Computed values

1. Zn12Pd5Ca2 (R-3m): r2SCAN field gradient Vzz (Ca) 0.18 ×10²¹ V/m², field gradient's asymmetry (Ca) 0.00, quadrupole coupling size (Ca) 0.182 MHz, highest NQR line (Ca) 0.039 MHz
2. C6H2Cl3NO2 (P-1): r2SCAN+rVV10 energy of formation -0.12 eV per atom
3. K2Co(SeO4)2·2H2O (P-1): HSE06 calculated least direct gap 4.62 eV
4. Ta5HfC4 (C2/m): r2SCAN elastic constant (C46) -28.4 GPa
5. SnRhAgS4 (Imma): r2SCAN shear modulus 34.3 GPa, Young's modulus 90.9 GPa, Poisson ratio 0.33, density 5.35 g/cm³, hydrostatic bulk modulus 87.1 GPa, universal anisotropy index 0.42
6. In6BaGe2 (P4/mmm): HSE06 calculated band gap 0.00 eV
7. RhV6Si (Pm-3): r2SCAN interband ε2 (0.5 eV) 90, interband ε2 (0.75 eV) 55, interband ε2 (1 eV) 58, interband ε2 (1.25 eV) 65, interband ε2 (1.5 eV) 62, interband ε2 (2 eV) 33
8. Cd2Ce3As6 (P-1): HSE06 calculated band gap 0.00 eV
9. Pa3NaCs2S8 (R3m): r2SCAN+rVV10 net moment 0.14 μB per atom
10. TaHf2ScC4 (P2/m): r2SCAN elastic constant (C44) 194 GPa, elastic constant (C55) 198 GPa, elastic constant (C66) 192 GPa, elastic constant (C15) -15.4 GPa, elastic constant (C25) 12.0 GPa, elastic constant (C35) -2.8 GPa
11. LiBa2Al(CN2)4 (P212121): r2SCAN elastic constant (C44) 24.7 GPa, elastic constant (C55) 20.1 GPa, elastic constant (C66) 24.7 GPa
12. FeBi2O6 (P4_2/mnm): r2SCAN Curie temperature 173 K, mean field temperature 230 K, Curie Weiss temperature 230 K, magnon bandwidth 42 meV
13. Li4Mn3Fe3Sb2O16 (P1): r2SCAN+U mean electron mass 5.10 electron masses
14. Pu2RhN2 (I4/mmm): r2SCAN states at Fermi level with spin-orbit coupling 0.80 per eV per atom
15. IrCoP (F-43m): r2SCAN states at the Fermi level 0.35 per eV per atom
16. calcioaravaipaite (AlPbCa2F9): r2SCAN+rVV10 field gradient Vzz (Pb) -15.4 ×10²¹ V/m², field gradient's asymmetry (Pb) 0.10, field gradient Vzz (Al) 0.56 ×10²¹ V/m², field gradient's asymmetry (Al) 0.42, quadrupole coupling size (Al) 2.00 MHz, highest NQR line (Al) 0.580 MHz
17. Pt2NiTi3 (Cmmm): r2SCAN calculated band gap with spin-orbit coupling 0.00 eV
18. La6In2O (Fm-3m): r2SCAN mean Bader charge (La) 0.89 e, mean Bader charge (In) -1.82 e, mean Bader charge (O) -1.47 e
19. Th2FeSe5 (C2/c): r2SCAN hole mass (at 23° from the normal to the ab plane) 2.7 m_e, hole mass (along [10−1]) 4.3 m_e, hole mass (along b) 6.2 m_e
20. Tl2MnSnSe4 (I-42m): HSE06 calculated band gap 1.04 eV
21. SnAuPdNi (F-43m): r2SCAN electrons per atom (filled shells, Sn 5s) 1.4, band centre from the Fermi level (filled shells, Sn 5s) -8.34 eV, electrons per atom (filled shells, Sn 5p) 2.9, band centre from the Fermi level (filled shells, Sn 5p) -4.17 eV
22. AgCoK2H6 (P-3m1): r2SCAN with spin–orbit coupling valence spin splitting 0.00 meV, valence spin splitting coefficient α 0.00 eV Å, conduction spin splitting 0.00 meV, conduction spin splitting coefficient α 0.00 eV Å
23. Ba2Ag3SnSb4 (P-4m2), 119Sn Mössbauer spectrum: r2SCAN+rVV10 isomer shift against CaSnO3 or SnO2 (Sn) 2.64 mm/s, quadrupole splitting (Sn) 1.39 mm/s, field gradient Vzz (Sn) -16.8 ×10²¹ V/m², field gradient's asymmetry (Sn) 0.00
24. Sn3Ga2Mg4 (P-1): r2SCAN states at the Fermi level 0.34 per eV per atom